Calculated properties

Rb7LiO4 (P-43m); DFT (LDA) (remark: doubtful: it includes the strain energy of another functional's geometry); formation energy -1.26 eV per atom
GeSe2 (I41/amd); AM05; density of states within about 0.2 eV of the Fermi level 0.301 states/eV per atom
Sc2ZrZn6 (P6/mmm); MACE-MPA-0 (machine-learned potential); bulk modulus 78 GPa
ZrRhPdAu (Pmmm), uniaxial [010] strain of +0.8%; DFT-HSE06; volume 16.2 Å³ per atom